{"compound": "Σ3 (111)[1-10] symmetric tilt grain boundary in bcc Mo", "system": "loaded normal to the GB at 0 K, lateral dimensions fixed, 30-site bicrystal, minimum width 4.5 Å, GB spacing 14 Å, 520 eV cutoff, strain relative to the clean bicrystal length, tension positive", "method": "DFT-PBEsol", "σn at ε = 0% [GPa]": -0.6, "σn at ε = 3% [GPa]": 9.4, "σn at ε = 6% [GPa]": 17.3, "σn at ε = 9% [GPa]": 23.7, "σn at ε = 12% [GPa]": 28.9, "σn at ε = 15% [GPa]": 33.1}
{"compound": "Se substituting for Cu at the Σ5 (310)[001] symmetric tilt grain boundary in fcc Cu", "system": "one Se atom per 0.20 nm² of boundary, pulled along its normal at 0 K with the lateral lattice held, 40-site bicrystal 3.6 Å across at its narrowest with boundaries 12 Å apart, strain counted from the clean bicrystal's length, tension positive", "method": "DFT-PBEsol", "σn at ε = 0% [GPa]": -3.9, "σn at ε = 3% [GPa]": 1.9, "σn at ε = 6% [GPa]": 6.5, "σn at ε = 9% [GPa]": 10.1, "σn at ε = 12% [GPa]": 12.7, "σn at ε = 13.5% [GPa]": 13.2}